Computed values

[r2SCAN] LaRhPdAu (space group Pmmm, #47): La 5d partial density of states at the Fermi level per eV per La atom = 0.28, La 4f partial density of states at the Fermi level per eV per La atom = 0.029, Rh 4d partial density of states at the Fermi level per eV per Rh atom = 0.48, Pd 4d partial density of states at the Fermi level per eV per Pd atom = 0.13, Au 5d partial density of states at the Fermi level per eV per Au atom = 0.043
[r2SCAN] V6CoPd (space group Pm-3, #200): ΔH_f = -0.14 eV/atom
[r²SCAN+rVV10] Cs2SrEuSb2 (space group P-4m2): number of 5p electrons per cesium atom in filled states = 6.0, centre of gravity of the occupied Cs 5p states with respect to the top of the valence band = -10.44 eV, number of 5d electrons per europium atom in filled states = 1.4, number of 4f electrons per europium atom in filled states = 7.0, centre of gravity of the occupied Eu 4f states with respect to the top of the valence band = -0.02 eV, number of 5s electrons per antimony atom in filled states = 1.7
[r2SCAN] Lu2Ni2In (space group P4/mbm, #127): cell volume per atom = 18.6 Å³ per atom
[r²SCAN+rVV10] Rb3NaTl2Cl6 (space group C2/m, #12): number of 4p electrons per rubidium atom in filled states = 6.0, centre of gravity of the occupied Rb 4p states with respect to the top of the valence band = -9.26 eV, number of 6s electrons per thallium atom in filled states = 1.9, centre of gravity of the occupied Tl 6s states with respect to the top of the valence band = -2.94 eV, number of 6p electrons per thallium atom in filled states = 0.8, number of 3p electrons per chlorine atom in filled states = 5.7
[r2SCAN] Dy4RhIn (space group F-43m): ε′(633 nm) = 3.5, imaginary part of the dielectric constant at a wavelength of 633 nm = 15
[r2SCAN] CaMg2Ti2O7 (space group Cmc21, #36): elastic stiffness C11 = 294 GPa, elastic stiffness C12 = 99.0 GPa, elastic stiffness C13 = 125 GPa, elastic stiffness C22 = 263 GPa, elastic stiffness C23 = 123 GPa, elastic stiffness C33 = 286 GPa
[r2SCAN] LaZrZn4 (space group P6/mmm): mean net atomic charge of La from Bader analysis = 1.45 e, mean net atomic charge of Zr from Bader analysis = 1.39 e, mean net atomic charge of Zn from Bader analysis = -0.71 e